{"compound": "single Fe atom on suspended single-layer GaSe with one V_Se in the top face", "system": "adatom binding site reached from the lower side", "method": "r2SCAN+rVV10", "QTAIM charge of Fe [e]": 0.40, "local magnetic moment on the Fe atom from Hirshfeld partitioning [μB]": 2.25, "total spin magnetic moment [μB]": 2, "minimum Fe–Se distance [angstrom]": 2.37, "minimum Fe–Ga distance [angstrom]": 2.42}
{"compound": "reaction AlH2(N(CH3)3)* → AlH2* + N(CH3)3* on Al-terminated γ-TiAl(110)", "method": "r2SCAN+rVV10//rev-vdW-DF2", "remark": "this method puts whole depositions too far uphill; the slab's lower magnetic state isn't used", "reaction energy at infinite separation of the adsorbed species [eV]": 0.14}
{"compound": "β-silicon nitride", "system": "interstitial carbon, M_tot = 2 μ_B at q = 0, M_tot = 1 μ_B at q = -1", "method": "DD-r2SCAN", "remark": "other motions may carry the capture; such barriers missed their lab check, and real ones can be far lower", "Marcus activation energy for electron capture by the defect in charge state 0 [eV]": 0.89}
{"compound": "dimerized (100) face of Si0.5Ge0.5 (2×1 reconstruction, every dimer atom singly H-terminated)", "system": "reaction GeH4 → GeH3* + H* (opening one of the surface's Si-Ge bonds), 1.22 nm² supercell", "method": "HSE06-D3(BJ)//r2SCAN+rVV10", "remark": "r2SCAN+rVV10 missed its lab check on barriers; one random arrangement of the alloy", "activation barrier relative to the adsorbed state [eV]": 2.13, "saddle-point energy relative to the isolated reactants [eV]": 1.81}
{"compound": "V2AlC MAX phase", "space_group": "P63/mmc", "system": "r2SCAN structure", "method": "HSE06 + Boltzmann transport with a constant mean free path", "remark": "the same calculation in r2SCAN missed its lab check; so anisotropic that a polycrystal's value can lie far from the mean", "apparent carrier concentration from the magnitude of the mean Hall coefficient at 295 K [×10²² cm⁻³]": 5.12, "μ_H(295 K) per nm of mean free path [cm2/V·s]": 1.06}
{"compound": "initially unpassivated aluminum (110) surface with sulfur adsorbed to an areal density of 4.4 atoms/nm²", "system": "reaction 1/2 S2(g) → S(surface), 0.90 nm² surface cell", "method": "RPBE//r2SCAN+rVV10", "remark": "r2SCAN+rVV10 missed its lab check; a rebuilt layer, which a real surface needn't reach", "mean energy change of the reaction on going from zero to this coverage [eV]": -2.19, "average ΔE of reaction over the coverage range from 2.2 per nm² to the present coverage [eV]": -2.35}
{"compound": "thermal ALD of CuAl2 on Al-terminated θ-CuAl2(001) from [CuI]3, then Al(C2H5)3", "system": "doses: 10 Pa for 2 s then 100 Pa for 10 s, with 5 s purges", "method": "a mean-field microkinetic model on r2SCAN+rVV10//rev-vdW-DF2 (worse than guessing on published processes)", "remark": "this model missed its lab check; growth from the precursor alone may be false; saturation is unsure, as dense layers rebuild the surface; no growth of CuAl2, with solid C favoured; that may be false, as this functional puts deposition too far uphill; not yet steady", "net Al GPC at 100 °C [atoms/nm²]": 0.00, "net Cu GPC at 100 °C [atoms/nm²]": 0.068}
{"compound": "amorphous 2:1:1 indium-gallium-zinc oxide", "system": "O atom (bonded to 1 In, 1 Ga and 2 Zn at 1.83 to 2.19 Å), defect-free, melt-quenched sample 4", "method": "r2SCAN with semicore states", "remark": "such values missed their lab check; a learned potential made the glass", "¹⁷O C_Q [MHz]": -0.92}
{"compound": "NiAl", "space_group": "Pm-3m", "system": "B on Al's site", "method": "LAK + defect scattering theory", "remark": "not checked against measurements", "residual resistivity increase per at.% of defects, dilute limit [μΩ cm per at.%]": 3.86}
{"compound": "clean Cu(111)", "system": "reaction Hf(NMe2)4 → C8H23HfN4* + H* (by C-H scission; Hf(NMe2)4 = tetrakis(dimethylamido)hafnium) at a full inhibitor layer of ethanethiol (bound by EtSH → C2H5S* + ½ H2; 6.1 per nm²), less one molecule per cell,, 1.48 nm² surface unit cell, gas-phase pressure of 10 Pa", "method": "transition-state theory on rev-vdW-DF2//r2SCAN+rVV10", "remark": "not checked against measurements; a product has no bond to the surface, and might desorb; an unconfirmed saddle; with estimated vibrations", "log10 k_r (reverse reaction, k_r in s⁻¹) at 250 °C": 9.0}
{"compound": "the gas-phase ion-pair formation e⁻ + Se(OEt) → Se⁻ + OEt⁺ (rearranged) + e⁻", "method": "B2GP-PLYP-D3(BJ)//ωB97X-D3(BJ)", "remark": "not checked against measurements", "reaction threshold energy from thermochemistry at 0 K [eV]": 6.73}
{"compound": "V_O–F complex near the a-Al2O3/a-In3GaZn2O8 interface", "system": "z = 1.3 Å into amorphous Al2O3, with z = 0 at interface 1", "method": "HISS", "remark": "one site in one model; not checked against measurements", "E_bind of F (isolated-atom reference, positive = stable against loss of the atom), same charge +1 with and without the atom [eV]": 7.29}
{"compound": "the gas-phase reaction SnMe3F → SnMe2F + Me", "method": "a collision-limit estimate on PBE0-D3(BJ)", "remark": "not checked against measurements", "log10 of the upper-bound first-order rate constant (s⁻¹) in the high-pressure limit at 200 °C": -12.6, "log10 of the upper-bound first-order rate constant (s⁻¹) in the high-pressure limit at 300 °C": -7.2, "log10 of the upper-bound first-order rate constant (s⁻¹) in the high-pressure limit at 400 °C": -3.3}
{"compound": "dissociation step *CH3N(C)CHC → *CH3NC + *CHC on the (0001) facet of Co", "method": "harmonic transition-state theory on RPBE//rev-vdW-DF2", "200 °C forward rate constant, log10(k/s⁻¹)": -0.1, "300 °C forward rate constant, log10(k/s⁻¹)": 2.2, "400 °C forward rate constant, log10(k/s⁻¹)": 3.9, "log10 k_b (s⁻¹ per site, unit coverages) at 300 °C": -0.7}
{"compound": "adsorbed HCl on clean GaAs(110)", "system": "coverage 0.74 per nm², reacted: split into Cl (on Ga) and H (on As), 1 Cl-H bond opened", "method": "ωB97M-V//r2SCAN+rVV10", "remark": "the same calculation in r2SCAN+rVV10 missed its lab check; other products may be lower", "reactive adsorption energy from the gas (negative if exothermic) [eV]": -1.07}
{"compound": "hydroxylated α-cristobalite SiO2(101) (single silanols, 4.9 OH/nm²)", "system": "band of the bend of OH bonded to Si (mixed with the motion of the slab's own bonds; Si-O stretch of OH bonded to Si; 2 modes per cell) at the reacting site before the step O-H* + GaMe3 → O-GaMe2* + CH4, cell area 1.6 nm²", "method": "rev-vdW-DF2", "remark": "not checked against measurements", "IR band intensity per simulation cell (electric field along the surface normal) [km/mol]": 11}
{"compound": "low-density amorphous InGaZnO4 (4.75 g/cm³)", "system": "O atom (bonded to 2 In, 1 Ga and 1 Zn; to 1 In, 1 Ga and 1 Zn without the defect; 2.98 Å from the defect) at an O vacancy (charge +2; the missing O was bonded to 1 In and 1 Ga; nearest metals In at 2.4 Å, Ga at 2.5 Å, In at 3.0 Å, Ga at 3.3 Å and Zn at 3.3 Å)", "method": "DFT-r2SCAN", "remark": "such values missed their lab check; a learned potential made the glass; includes a lasting rearrangement of the glass", "¹⁷O C_Q [MHz]": -2.23, "asymmetry η_Q of the quadrupole coupling tensor": 0.73}
{"compound": "adsorbed NH3 on hydroxylated bixbyite-type In2O3(111), 3.4 bridging OH/nm²", "system": "molecular adsorption, coverage 0.56 nm⁻²", "method": "rev-vdW-DF2//r2SCAN+rVV10", "remark": "not checked against measurements", "energy of adsorption, negative when adsorption is favorable [eV]": -0.99}
{"compound": "tungsten disilicide", "space_group": "I4/mmm, no. 139", "system": "unsupported Ø 1.26 nm nanowire with [100] axial orientation, made, 30 atoms per unit cell, composition W10Si20, T = 300 K, transport along the wire axis, projected onto atomic spheres", "method": "DFT-r2SCAN", "remark": "another spin state competes", "fraction of the ballistic conductance carried by undercoordinated atoms [%]": 81.0}
{"compound": "silicon", "space_group": "Fd-3m, no. 227", "system": "N_i at the Lomer dislocation, Burgers vector 1/2⟨110⟩, line along ⟨110⟩, glide plane (001), core structure: 5/7 ring, one defect per 15.4 Å of line", "method": "HSE06 on r2SCAN geometries", "remark": "the same calculation in r2SCAN missed its lab check; the crystal between the cell's cores is strongly sheared", "E_b to the dislocation (E_b > 0 attractive), E_F − E_VBM = 0.23 eV [eV]": 1.79, "E_b to the dislocation (E_b > 0 attractive), E_F − E_VBM = 0.93 eV [eV]": 2.09}
{"compound": "Mo(110) surface under thermal ALD of Mo with MoO2F2, HI and H2 supplied in turn", "system": "doses: 10 Pa for 2 s then 100 Pa for 10 s then 100 Pa for 10 s, with 5 s purges", "method": "a mean-field microkinetic model on r2SCAN+rVV10//rev-vdW-DF2 (worse than guessing on published processes)", "remark": "this model missed its lab check; saturation is unsure, as dense layers rebuild the surface; no growth of Mo; that may be false, as this functional puts deposition too far uphill", "net Mo GPC at 200 °C [atoms/nm²]": 0.00}
{"compound": "coordination of the CH3O3S⁻ anion to [Cu(H2O)4]⁺ in water to yield neutral [Cu(CH3O3S)(H2O)3] and release one H2O", "system": "ligand, in any protonation state: methanesulfonate", "method": "ωB97M-V/SMD//B3LYP-D4 with 12 explicit outer waters plus a DLPNO-CCSD(T) correction found without them", "remark": "the same calculation in ωB97M-V/SMD missed its lab check; the method's mean absolute error on like measurements is 2.3 log units", "binding constant expressed as log10 K at 25 °C": 0.2}
{"compound": "HfO2 in non-crystalline form", "system": "one He atom", "method": "PBE0-D3(BJ) on r2SCAN+rVV10 geometries", "remark": "not checked against measurements; a learned potential made the glass; in some cells the top is approximate, as no saddle converged", "median percolation barrier for permeation through 5 glass cells, each measured from the free gas [eV]": 1.85, "overall diffusion barrier along the optimal minimum-energy path (MEP) through the glass, referenced to the lowest-energy site (5-cell median) [eV]": 1.58}
{"compound": "amorphous In-Zn oxide (In:Zn = 2:1)", "system": "O atom (bonded to 2 In and 1 Zn; 2.61 Å from the defect) at interstitial H (charge +1; as a hydroxyl; nearest metals Zn at 2.7 Å, In at 2.7 Å, In at 2.9 Å, Zn at 3.0 Å and In at 3.2 Å)", "method": "DFT-r2SCAN", "remark": "not checked against measurements; a learned potential made the glass; without the cell's charged background, about 0.2 eV higher per unit of positive charge; with the core hole its sign may differ", "O 1s binding energy shift without final-state effects, relative to the O average in the defect-free film [eV]": 0.07, "ΔE_B(O 1s, initial state) with respect to the same site in the defect-free cell [eV]": -0.01}
{"compound": "a stack of HfO2/SiO2 on Si(001) (model 2)", "system": "interface 3, the second interface of SiO2 with HfO2", "method": "DFT-HSE06", "remark": "one small model of the interface; this method missed its lab check", "valence band offset, VBM of amorphous SiO2 minus VBM of amorphous HfO2 [eV]": -0.84, "E_CBM(a-HfO2) − E_CBM(a-SiO2) [eV]": -1.08}
{"compound": "gaseous GeOF", "system": "name: fluorooxogermanium", "method": "B2GP-PLYP-D3(BJ)//ωB97X-D3(BJ)", "remark": "not checked against measurements", "IE_v [eV]": 11.17, "AIE [eV]": 9.97, "vertical electron affinity [eV]": 3.35, "adiabatic electron affinity [eV]": 3.56, "negative-ion vertical detachment energy [eV]": 3.76}
{"compound": "O2_i molecule in a-In-Ga-Zn-O at an In:Ga:Zn atomic ratio of 1:3:6", "system": "charge 0, as a triplet O2 molecule, with O bonded to Zn at 2.43 Å, and O bonded to no metal", "method": "DFT-r2SCAN", "remark": "a learned potential made the glass", "bond length d(O-O) [angstrom]": 1.216, "highest local vibrational mode frequency of the defect (harmonic, frozen host) [cm⁻¹]": 1479, "average partial charge of that oxygen from Bader analysis [e]": -0.08}
{"compound": "gas-phase dissociation ZnMe2(NMe3) → ZnMe2 + NMe3", "method": "PBE0-D3(BJ)//ωB97X-D3(BJ)", "remark": "not checked against measurements", "bond dissociation energy (BDE) at 0 K [eV]": 0.37}
{"compound": "vdW heterobilayer (top layer SnS2, bottom layer GaS, parallel orientation, AbbA CaB stacking)", "system": "anion positions in capital letters, lowest plane first, strained to remove the lattice mismatch", "method": "optB86b-vdW", "remark": "not checked against measurements; sensitive to the choice of valence shells", "ΔE relative to the AbbA BcA configuration [meV per unit cell]": 3.04, "interlayer spacing d (between the facing atomic planes) [angstrom]": 3.063}
{"compound": "OH-terminated amorphous Al2O3 (7.2 OH nm⁻²)", "system": "reaction OH* + Hacac → acac* + H2O (Hacac = acetylacetone (enol)), 1.11 nm² surface unit cell, gas-phase pressure of 10 Pa", "method": "transition-state theory on r2SCAN+rVV10", "remark": "this method missed its lab check on sticking probabilities; one patch of a glass that a learned potential made; other bonds change too; the slab has a lower form", "log10 of the net turnover frequency in s⁻¹ at 150 °C, neglecting competing reactions": 3.7, "log10 of the net turnover frequency in s⁻¹ at 250 °C, neglecting competing reactions": 4.1, "log10 of the net turnover frequency in s⁻¹ at 350 °C, neglecting competing reactions": 3.8, "log10 of the net turnover frequency in s⁻¹ at 450 °C, neglecting competing reactions": 3.3}
{"compound": "bare (010) β-Ga2O3", "system": "surface Ga atom (bonded to 4 O; 1.5 Å below the surface's top heavy atom; one of 4 alike)", "method": "HSE06 ΔSCF on r2SCAN+rVV10 geometries", "remark": "its lab check passed, but had no case like this; the surface is metastable, as it has a lower form", "Ga 2p3/2 CLS relative to the substrate component [eV]": -0.22}
{"compound": "near-interface H_i at the GaN(0001)/Al2O3 interface", "system": "3.7 Å into amorphous Al2O3 from interface 1, Ga face (0001) of GaN against Al2O3, bonded to 1 O at charge +1 and to 2 Al at charge -1", "method": "DFT-HSE06", "remark": "one site in one model; this method missed its lab check", "isotropic H-1 hyperfine coupling constant of the atom with the largest spin density, charge state 0 [MHz]": 814.7}